Crystal	Symmetry	Case	experimental value	Functional	Remark	Result
Cd3Cu	Pmm2	on the lattice of Ag3Cu	-	SOGGA	doubtful	mean magnitude of the group velocity on the Fermi surface 13.01 10⁵ m/s
LiAgCdSiSe3Te	#1	-	-	SevenNet-l3i5 (machine-learned potential)	-	average volume per atom 27.1 Å³ per atom
ordered YTiGe0.5Si0.5	#99	-	-	DFT-r2SCAN	-	lattice parameter along the a axis 4.051 Å; cell parameter along the c axis 7.603 Å; density 4.981 g/cc; average distance from each atom to its closest neighbor 2.795 Å
TaPd2Cu	#139	-	-	PET-OMat-S (machine-learned potential)	-	lowest zone-center optical phonon frequency (negative if imaginary) 136.6 cm^-1
γ'-MoC	#194	at a pressure of 8 GPa	MoC (phase not stated) at ambient pressure: band gap = 0 eV (a metal, no gap)	HISS	-	calculated E_g 0.00 eV
Zn2Ni3Si	R-3m	-	-	PET-OMat-S (machine-learned potential)	without LO-TO splitting	top zone-centre optical mode 488 cm^-1
ordered GaP0.2As0.2Sb0.6	#160	-	-	PET-OMAD-S (machine-learned potential)	without LO-TO splitting	top zone-centre optical mode 339 cm^-1
Mo2N	#194	-	Mo2N (cubic, Fm-3m): density = 9.46 g/cm³ (298 K)	DFT-PBEsol	-	lattice parameter along the a axis 2.843 Å; cell parameter along the c axis 10.12 Å; density 9.660 g/cc; average distance from each atom to its closest neighbor 2.151 Å
Y2Al	I4/mcm	on the lattice of Y2Ga	-	DFT (LDA)	-	calculated E_g 0.00 eV
Rb4HCl2Br	P2/m	+1% uniaxial strain along [100], other dimensions held	-	B1WC	-	calculated smallest valence-to-conduction band gap at the same k-point 4.814 eV
TaF4	I4/mmm	-1% biaxial strain in the (001) plane	-	r²SCAN+D3(BJ)	-	lowest zone-center optical phonon frequency (negative if imaginary) 98.88 cm^-1
LaSc2LuO6	#156	-	-	DFT-r2SCAN	-	ε(0) 24.3